Simulation summary

| Compound | Case | Theory | Shortest Ge-C distance (center to ligand) [Å] | Longest Ge-C distance (center to ligand) [Å] | Ge-N distance [Å] | Smallest C-Ge-C angle [degrees] | Largest C-Ge-C angle [degrees] | Smallest C-Ge-N angle [degrees] |
|---|---|---|---|---|---|---|---|---|
| gaseous GeMe3(dmp) | name: (3-dimethylaminopropyl)trimethylgermane | ωB97X-D3(BJ) | 1.956 | 1.961 | 3.849 | 108 | 113 | 50 |